Within r2SCAN+rVV10, an N atom (in C16H41HfN4; bonded to 2 C and Hf; N-C 1.46 Å, N-Hf 2.01 Å) of reacted Hf(NEt2)4 (turned into C16H41HfN4 (with H from the slab, on O)) on amorphous SiO₂ with 4.1 OH groups/nm² (adsorbate coverage of 0.34 per nm²) (remark: one small patch, and a learned potential made the glass; the surface is metastable, as it has a lower form; other products may be lower) is found to have a Δz above the uppermost heavy atom of the adsorbate-free surface of 2.2 Å.

A Zr atom (in C9H17N2Zr; bonded to 2 N and 5 C, and to 2 O of the surface) of reacted ZrCp(NMe2)3 (split into C9H17N2Zr (on Mo and O) and C2H6N (on Mo)) on Mo(110) slab with a p(2×1) array of O adatoms in threefold-coordinated hollows (½ monolayer) (adsorbate coverage of 0.89 per nm²) was studied in r2SCAN+rVV10 (remark: other products may be lower), where its Δz above the uppermost heavy atom of the adsorbate-free surface equals 1.9 Å.